Calculated properties

Calculations on Mo₇O₅₆P₁₆Sc (P-1) with r2SCAN+U (remark: the magnetic order is undecided) yield a magnetic moment of 0.16 Bohr magnetons per atom.
With r2SCAN with the RPA's correction, we obtain for a V(Pd)⁰ center in GaPd₃ (I4/mmm) a Pd vacancy formation energy with RPA correction of 0.67 eV.
With DFT (LDA), we obtain for the (013) face of AlIr₂Y₂ (Immm) a specific surface energy of 1.63 J m⁻².
With DFT-r2SCAN, we obtain for tetragonal CrB (I41/amd) (remark: the magnetic order is undecided) a maximum local magnetic moment of 0.45 μ_B, a magnetic polarization J of 0.00 T, an unsigned degree of spin polarisation at EF of 0.00 % and a min(E_non-FM) − EFM of -2 meV per magnetic atom.
Calculations on the (110) face of ordered In₀.₇₅Ga₀.₂₅P (P-43m) with r2SCAN+rVV10 yield an electron affinity (semilocal DFT) of 4.18 eV and an ionization potential (semilocal DFT) of 5.43 eV.
Calculations on AgSbSe (C2/m) with r2SCAN+rVV10 yield a modulus of elasticity in shear of 17 GPa and an elastic modulus (E) of 45 GPa.
With DFT-r2SCAN, we obtain for the (11-1) face of LuMoO₄ (P-1) a specific surface energy of 0.73 J m⁻².
With DFT-r2SCAN, we obtain for Sm₂Te₃ (Pnma) an average volume per atom of 32.0 Å³ per atom.
Calculations on BiPd₆Ti (P4/mmm) with r2SCAN+rVV10 yield a density ρ of 11.78 g/cm3, a decomposition energy ΔEd (compound minus competing phases) of 15 meV atom⁻¹, an E_coh of 4.71 eV per atom and a Fermi-level density of states of 0.46 per eV per atom.
Calculations on pyrochlore Cd₂O₇Ta₂ with DFT-HSE06 yield a theoretical band gap Eg of 3.64 eV. In experiments on Cd2O7Ta2 (Fd-3m), the band gap is 3.35 eV.
Calculations on a C(As) center in As₃Ca₃Ga (Pnma) with derived from HSE06, and from the study of a defect (r2SCAN+rVV10, against HSE06's band edges, with one trapped carrier's self-interaction removed) yield an E_f(ionized C, EF = E_VBM) of 3.20 eV.
Calculations on Nb4CoSi (P4/mcc) (compare: mixture) with RPBE yield a volume V from the Hammer–Hansen–Nørskov functional (RPBE) of 16.35 Å³ per atom and a RPBE formation energy of -0.355 eV per atom.